* LuGa3O6 (#8): SevenNet-0 (machine-learned potential) wavenumber of the lowest-lying optical phonon at the Brillouin zone centre (negative if imaginary) 64.96 1/cm
* BiKO3 (#221), on the lattice of KNbO3: PBE wavenumber of the lowest-lying optical phonon at the Brillouin zone centre (negative if imaginary) 104.4 1/cm
* wurtzite AlAs, -1.5% biaxial strain in the (0001) plane: PBEsol wavenumber of the lowest-lying optical phonon at the Brillouin zone centre (negative if imaginary) 65.59 1/cm, mean electronic dielectric constant ε∞ 9.463, isotropically averaged refractive index n(λ → ∞) 3.076; vs measured: unstrained AlAs (F-43m): refractive index = 2.98 (at 870 nm); unstrained AlAs (zinc-blende, F-43m): electronic permittivity = 8.2
* Ni5Fe (#164): PET-OMat-S (machine-learned potential) wavenumber of the lowest-lying optical phonon at the Brillouin zone centre (negative if imaginary) 74.79 1/cm
* InP (#186), on the lattice of InAs: AM05 wavenumber of the lowest-lying optical phonon at the Brillouin zone centre (negative if imaginary) 58.30 1/cm
* ScCrH2 (Pmmm), -1% uniaxial strain along [001]: PBEsol wavenumber of the lowest-lying optical phonon at the Brillouin zone centre (negative if imaginary) 166.8 1/cm
* w-AlN, +2.4% biaxial strain in the (0001) plane: PBEsol wavenumber of the lowest-lying optical phonon at the Brillouin zone centre (negative if imaginary) 244.1 1/cm, mean electronic dielectric constant ε∞ 4.644; vs measured: unstrained AlN (P63mc): electronic permittivity = 4.6
* cubic double perovskite NbYBa2O6: PET-OMAD-S (machine-learned potential) wavenumber of the lowest-lying optical phonon at the Brillouin zone centre (negative if imaginary) -90.63 1/cm
* WK2OF4 (#63): CHGNet 0.3.0 (machine-learned potential) wavenumber of the lowest-lying optical phonon at the Brillouin zone centre (negative if imaginary) -56.99 1/cm
* Ga2TeSe, sheet, -1% uniaxial strain in its plane, at right angles to a shortest lattice vector: PBEsol wavenumber of the lowest-lying optical phonon at the Brillouin zone centre (negative if imaginary) 47.68 1/cm
* NbKCl6 (#216), +2.4% biaxial strain in the (001) plane, other dimensions held: SevenNet-l3i5+D3(BJ) (machine-learned potential) wavenumber of the lowest-lying optical phonon at the Brillouin zone centre (negative if imaginary) -26.62 1/cm
* Pt3NiGeSi3 (Pm): PET-OMat-S (machine-learned potential) wavenumber of the lowest-lying optical phonon at the Brillouin zone centre (negative if imaginary) 44.02 1/cm
* rock-salt ScN (#225), +1.5% uniaxial strain along [001], other dimensions held: PBEsol wavenumber of the lowest-lying optical phonon at the Brillouin zone centre (negative if imaginary) 252.9 1/cm
* CoAgGaSb (Pmn21): PET-OMat-S (machine-learned potential) wavenumber of the lowest-lying optical phonon at the Brillouin zone centre (negative if imaginary) 19.10 1/cm
* ordered Cd0.5Zn0.5Te (#156): r2SCAN wavenumber of the lowest-lying optical phonon at the Brillouin zone centre (negative if imaginary) 34.59 1/cm
* MoZrN2 (#187), -0.5% biaxial strain in the (0001) plane: PBEsol wavenumber of the lowest-lying optical phonon at the Brillouin zone centre (negative if imaginary) 133.6 1/cm
* ordered ZrSi1.5Ge2.5 (#160): PET-MAD-S 1.6 (machine-learned potential) wavenumber of the lowest-lying optical phonon at the Brillouin zone centre (negative if imaginary) -56.86 1/cm
* ordered Ti0.5Hf0.5O2 (#65), on the lattice of GeHfO4: PBE wavenumber of the lowest-lying optical phonon at the Brillouin zone centre (negative if imaginary) -150.5 1/cm, mean electronic dielectric constant ε∞ 6.104, isotropically averaged refractive index n(λ → ∞) 2.471; vs measured: Ti0.5Hf0.5O2 (orthorhombic, Pbcn): refractive index = 2.2 (film, at 550 nm, annealed, XPS Hf:Ti 0.38:0.62)
* Mg3ZnO4 (Pm-3m): r2SCAN wavenumber of the lowest-lying optical phonon at the Brillouin zone centre (negative if imaginary) 190.4 1/cm, mean electronic dielectric constant ε∞ 3.434, isotropically averaged refractive index n(λ → ∞) 1.853, Δn (ne − no) 0.000
* Cu3Hf (#194): PBEsol wavenumber of the lowest-lying optical phonon at the Brillouin zone centre (negative if imaginary) -42.46 1/cm
* ZrSi4C4Sn (#44): MACE-MPA-0 (machine-learned potential) wavenumber of the lowest-lying optical phonon at the Brillouin zone centre (negative if imaginary) -68.00 1/cm
* Zr3VC4 (Pm-3m): SevenNet-0 (machine-learned potential) wavenumber of the lowest-lying optical phonon at the Brillouin zone centre (negative if imaginary) 120.7 1/cm
* Mg3PAs (Cmme): PET-MAD-S 1.6 (machine-learned potential) wavenumber of the lowest-lying optical phonon at the Brillouin zone centre (negative if imaginary) -26.53 1/cm
* ReO3-type WO3: PET-MAD-S 1.6 (machine-learned potential) wavenumber of the lowest-lying optical phonon at the Brillouin zone centre (negative if imaginary) -251.2 1/cm
* rutile TiO2 (#136), at 4.5 GPa: PET-MAD-S 1.6 (machine-learned potential) wavenumber of the lowest-lying optical phonon at the Brillouin zone centre (negative if imaginary) -33.08 1/cm
* beta-Si3N4, +1.2% biaxial strain in the (0001) plane: non-SCC DFTB (tight binding) wavenumber of the lowest-lying optical phonon at the Brillouin zone centre (negative if imaginary) 142.7 1/cm
* AgNa2KO2 (#107): r2SCAN wavenumber of the lowest-lying optical phonon at the Brillouin zone centre (negative if imaginary) 88.11 1/cm
* V5Ta2TiC4 (#156): SevenNet-l3i5 (machine-learned potential) wavenumber of the lowest-lying optical phonon at the Brillouin zone centre (negative if imaginary) 42.25 1/cm
* ordered Ga0.2Al0.8P0.2As0.8 (#160), -1% biaxial strain in the (0001) plane: PBE wavenumber of the lowest-lying optical phonon at the Brillouin zone centre (negative if imaginary) 49.17 1/cm, mean electronic dielectric constant ε∞ 9.798, isotropically averaged refractive index n(λ → ∞) 3.130
* VMnCa2O6 (#123): SevenNet-0 (machine-learned potential) wavenumber of the lowest-lying optical phonon at the Brillouin zone centre (negative if imaginary) -124.9 1/cm
* layered CoLiO2, -1.5% biaxial strain in the (11-20) plane, other dimensions held: BLYP wavenumber of the lowest-lying optical phonon at the Brillouin zone centre (negative if imaginary) 244.5 1/cm
* AlInO3 (#160), -3% biaxial strain in the (11-20) plane: PBEsol wavenumber of the lowest-lying optical phonon at the Brillouin zone centre (negative if imaginary) 180.7 1/cm, mean electronic dielectric constant ε∞ 3.965, isotropically averaged refractive index n(λ → ∞) 1.991